First-principles data

At the optB88-vdW level, Sc₅Si₃ [P6₃/mcm] shows a density of states within about 0.4 eV of the Fermi energy of 0.707 states/eV per atom.